Simulation summary

Formula  Symmetry  Case  Method  Result
rock-salt TiC  Fm-3m  -  anisotropic Eliashberg theory in r2SCAN  Tc (anisotropic Eliashberg, r2SCAN, any SOC correction included) 0.0 K
InAlO₃  P6₃/mmc  -  r2SCAN+rVV10 with independent particles and HSE06's gap, at long wavelengths  Δn(ω→0) in the IPA 0.044; long-wavelength refractive index (IPA) 1.85
Cu2NiSiO5  C2/m  double counting: following, kelvin: 600  r2SCAN+DMFT at 600 K  magnetic-ion contribution to the states at the poorer edge of the DMFT gap (0 if there is no gap or a wide band sets it) 46 %
Nb₂SbO₆F  Imma  -  HSE06 with spin-orbit coupling where it matters, over all directions  electron band mass 0.66 m₀